Calculated properties

Within r2SCAN, Ta at the Σ13 (510)[001] symmetric tilt grain boundary in fcc Cu (1.02 solute atoms per nm²) (remark: this method missed its lab check) is found to have a lowest segregation energy E_seg,min with respect to the most stable solute site in bulk Cu (negative if bound) of -1.10 eV.